With LDA, we obtain for Au substituting for Ge in Mn3Ge (Pm-3m) (1 in 8) an electronic density of states near the Fermi level (within about 0.4 eV) of 1.269 states/eV per atom, a spin polarisation near the Fermi level of 41.36 %, a total spin magnetic moment of the cell of 35.15 Bohr magnetons and a max. atomic spin moment m$_{s}$ of 1.575 Bohr magnetons.
With HSE06, we obtain for a (10-10) film of La3CoAl3Si2 (about 12 Å thick (on the ordered crystal's own axes)) an electronic density of states near the Fermi level (within about 0.2 eV) of 0.404 states/eV per atom.
Calculations on a (100)-oriented Ti$_{5}$AlSn$_{2}$ surface (I4/mcm, tetragonal) (10.5 Å film) with r2SCAN+D3(BJ)-ATM yield a work function φ of 4.33 eV.
With r²SCAN, we obtain for a Mo-for-W substitution (site 1 of 3) in VW$_{3}$N$_{4}$ (Pmm2, orthorhombic) (1 in 12) an electronic density of states near the Fermi level (within about 0.4 eV) of 0.509 states/eV per atom.
Calculations on the (110) surface of MnRhCoGa (F-43m) (4.1 Å film) with PBEsol yield a net magnetization of 1.19 Bohr magnetons per atom.
With mTASK, we obtain for a (100)-oriented Ag$_{2}$ClBr surface (Fmm2, orthorhombic) (11.2 Å film) a valence band maximum below the vacuum level of 6.04 eV.
Calculations on a neutral O self-interstitial in BaOsFeO$_{6}$ (P312, trigonal) (27-atom cell, from the pure elements) with PBEsol (remark: doubtful) yield an E$_{f}$ of 1.03 eV.
With r²SCAN, we obtain for Ti$_{3}$V$_{2}$Al (Cmmm, orthorhombic) a Debye temperature from elastic constants of 369.1 K.
With r²SCAN, we obtain for Ta$_{8}$Pt (I4/mmm, tetragonal) a formation energy per atom of -0.21 eV atom⁻¹.
With SevenNet-0+D3(BJ) (machine-learned potential), we obtain for RbSe (P$\bar{6}$2m, hexagonal) a formation energy per atom of -0.98 eV atom⁻¹.
With r2SCAN+SOC, we obtain for Pt$_{2}$CuZn (P4/mmm, tetragonal) (remark: doubtful: the average over energy may be far from the value at the Fermi level itself, and can even change the other way) an electronic density of states near the Fermi level (within about 0.4 eV) of 0.513 states/eV per atom.
Calculations on Ca$_{4}$Ag$_{4}$BiSb$_{3}$ (Pm, monoclinic) with r²SCAN yield a mean Sb–neighbor distance (9 nearest neighbors) of 3.088 angstrom and a mean Bi–neighbor distance (9 nearest neighbors) of 3.134 angstrom.
With r²SCAN, we obtain for a Cu-for-Ta substitution in tantalum monoarsenide (I4$_{1}$md, tetragonal) (1 in 18) a substitution energy of 3.15 eV.
With r2SCAN+SOC, we obtain for Ca$_{2}$MgAu$_{4}$Ga$_{3}$ (P$\bar{4}$m2, tetragonal) an electronic density of states near the Fermi level (within about 0.4 eV) of 0.420 states/eV per atom.
With LDA, we obtain for a (101)-oriented Au$_{2}$Sn surface (I4/mmm, tetragonal) (13.6 Å film) a work function φ of 4.55 eV.
With vdW-DF2, we obtain for a (100)-oriented Cs$_{2}$TlVSe$_{4}$ surface (I$\bar{4}$2m, tetragonal) (4.2 Å film) an E$_{vac}$ − E$_{CBM}$ of 3.50 eV.
With PBEsol, we obtain for Y substituting for La in LaScC (Pmmn) (1 in 12) a substitution energy of -0.19 eV.
With PBEsol, we obtain for YIn$_{7}$ (Fm$\bar{3}$m, cubic) an electronic density of states near the Fermi level (within about 0.4 eV) of 0.475 states/eV per atom.
With vdW-DF-cx, we obtain for Pd$_{2}$AuSn$_{4}$ (C2/m, monoclinic) an electronic density of states near the Fermi level (within about 0.2 eV) of 0.366 states/eV per atom.
With r2SCAN+SOC, we obtain for a (001)-oriented Mg$_{5}$Rh$_{6}$Cu surface (Immm, orthorhombic) (6.5 Å film) an electronic density of states near the Fermi level (within about 0.2 eV) of 1.172 states/eV per atom.
With HSE06, we obtain for Sc$_{2}$TeSe (P6$_{3}$/mmc, hexagonal) an electronic density of states near the Fermi level (within about 0.4 eV) of 0.361 states/eV per atom.
Calculations on a (001)-oriented Ba$_{4}$PdAu surface (C2/c, monoclinic) (9.5 Å film) with r²SCAN yield an E$_{surf}$ of 0.33 J/m^2.
Calculations on Fe$_{3}$PtNi$_{2}$ (Pmma, orthorhombic) with r²SCAN yield an electronic density of states near the Fermi level (within about 0.4 eV) of 0.582 states/eV per atom, a spin polarisation near the Fermi level of -52.19 % and a max. atomic spin moment m$_{s}$ of 3.102 Bohr magnetons.
Calculations on YScVAsO$_{8}$ (I$\bar{4}$m2, tetragonal) with mBEEF yield a formation energy per atom of -2.91 eV atom⁻¹.